Computed values

Task: estimate the LAK on r2SCAN geometries result for a Zn atom (bonded to 4 O at 1.88 to 2.37 Å) in reduced-density amorphous InGaZnO4 (ρ = 5.24 g cm⁻³) (defect-free, quenched sample 7) (remark: such values missed their lab check; a learned potential made the glass).
Answer: ⁶⁷Zn C_Q 50.6 MHz

Task: estimate the HSE06 on r2SCAN geometries result for a Zn atom (bonded to 5 O; to 4 O without the defect; 3.89 Å from the defect) at an O vacancy holding one H (charge +1; as H on metal; the missing O was bonded to 1 In, 1 Ga and 2 Zn; nearest metals Zn at 1.9 Å, Ga at 1.9 Å, In at 2.2 Å, Zn at 2.4 Å and In at 3.4 Å) in amorphous mixed oxide of indium, gallium and zinc in the atomic proportions 1:1:2 (remark: such values missed their lab check; a learned potential made the glass).
Answer: ⁶⁷Zn C_Q 15.8 MHz